Computed values

HISS gives Re2S2TeSe (space group Imm2) an energy of mixing from ReSTe and ReSSe in the F-43m structure of 14.31 meV/atom.